cubic CuIr2Te4 (Fd-3m) / DFT-r2SCAN / mean Bader basin volume (Cu): 18.0 Å³ / mean Bader basin volume (Ir): 19.9 Å³ / mean Bader basin volume (Te): 27.9 Å³
tetragonal La2MgIr3Sn4 (P-4m2) / DFT-r2SCAN / mean Bader basin volume (La): 22.9 Å³ / mean Bader basin volume (Mg): 6.5 Å³ / mean Bader basin volume (Ir): 27.5 Å³ / mean Bader basin volume (Sn): 23.2 Å³